Simulation summary

PBEsol predicts that CsCuF$_{6}$ in R$\bar{3}$ (remark: without LO-TO splitting) has a highest-frequency Γ mode without LO–TO splitting of 631 cm^-1.
PBEsol gives CoPt$_{3}$Si$_{8}$Ti$_{2}$W$_{2}$ in C2/m (at 16 GPa) a ρ$_{calc}$ of 10.97 g/cm3, an average nearest-neighbor distance of 2.471 angstrom, a minimum distance from Pt to its nearest neighbors of 2.561 angstrom, a maximum distance from Pt to its first-shell neighbors of 2.637 angstrom and a relative change in volume ΔV/V$_{0}$ of -10.74 %.
r²SCAN+rVV10 gives rhombohedral Al4C3 in R-3m a CBM effective mass of 0.35 m₀.
EAM (force field) predicts that Fe6PtPd in Fm-3m (+1.5% uniaxial strain along [001]) has a V/N of 12 A^3/atom.
PET-OMAD-S (machine-learned potential) predicts that Pt$_{2}$TiY in P4/mmm has a bulk modulus B of 144 GPa.
PBEsol gives CuF$_{6}$Sr$_{2}$ in Cmce (ε_[100] = +0.5%, uniaxial) a largest on-site spin moment of 0.700 Bohr magnetons, a strain energy of 0.066 meV atom⁻¹ and a uniaxial tensile stress (negative in compression) of 0.475 GPa.
SevenNet-0 (machine-learned potential) predicts that Al$_{3}$NiPd$_{2}$Zr$_{3}$ in P$\bar{6}$2m (remark: doubtful: it relaxed to a cell whose proportions differ from the given one's by over 8%) has a V/N of 17 A^3/atom.
MACE-MPA-0 (machine-learned potential) gives Cd$_{2}$MgTe$_{3}$ in Cc (ε_[010] = +0.5%, uniaxial) a strain energy of 0.091 meV atom⁻¹ and a uniaxial tensile stress (negative in compression) of 0.162 GPa.
PBEsol gives CdMgSeTe in R3m (+1% (10$\bar{1}$0) biaxial strain) (remark: doubtful) a relative permittivity ε$_{r}$ (electronic contribution, averaged over directions) of 6.713 and a static refractive index n(0) averaged over directions of 2.591.
PBEsol gives Ge$_{4}$Ni$_{3}$Pt in Pm a formation enthalpy of -0.4 eV per atom.
SevenNet-0 (machine-learned potential) predicts that Al$_{5}$Ir$_{4}$Mn in P4/mmm has a Voigt–Reuss–Hill shear modulus of 29.87 GPa, a Hill-averaged Young's modulus of 84.10 GPa, a single-crystal elastic constant C11 of 176.6 GPa, a single-crystal elastic constant C12 of 146.3 GPa, a single-crystal elastic constant C13 of 138.8 GPa and a single-crystal elastic constant C33 of 166.7 GPa.
PBEsol predicts that CoCu in Pm$\bar{3}$m (remark: without LO-TO splitting) has a highest-frequency Γ mode without LO–TO splitting of 283 cm^-1.
PET-MAD-S 1.6 (machine-learned potential) gives ordered Hg$_{0.75}$Zn$_{0.25}$Se in Amm2 a V/N of 28 A^3/atom.
HSE06+D3(BJ) gives Br$_{4}$CN$_{2}$S$_{3}$ in Pna2$_{1}$ (at 3 GPa) a calculated E$_{g}$ of 2.1 eV.
TASK predicts that Cd$_{2}$Cl$_{6}$Mg in C2/m has a calculated E$_{g}$ of 5.8 eV.
HSE06 gives Cl$_{2}$INa in P6$_{3}$/mmc a CBM effective mass of 0.58 m₀.